Computed values

formula & symmetry & functional & result \\
\hline
Ca2RhPtGe4 & Amm2 & DFT (r2SCAN) & shear modulus G 31.7 GPa; tensile modulus 83.2 GPa; lateral contraction ratio ν 0.31; crystallographic density D$_{x}$ 7.23 g/cm^3; inverse volume compressibility 64.3 GPa; elastic anisotropy index Aᵁ 1.5 \\
F5 Ru1 Sr1 & No. 15 & DFT (r2SCAN) & average Bader charge of Sr 1.75 e; average Bader charge of Ru 1.84 e; average Bader charge of F -0.72 e \\